Simulation summary

We ran r2SCAN on LaCu5Sn (Pnma) and found that its heat of formation is -0.26 eV/atom.

When BaNi$_{10}$P$_{6}$ (Pnma, orthorhombic) is calculated with r2SCAN, the heat of formation is -0.68 eV/atom.

We ran r2SCAN on IrZn$_{7}$Ge$_{8}$As$_{12}$P$_{4}$ (P1, triclinic) and found that its heat of formation is -0.20 eV/atom.

We ran HSE06 on pyrochlore Lu$_{2}$V$_{2}$O$_{7}$ and found that its heat of formation is -3.12 eV/atom.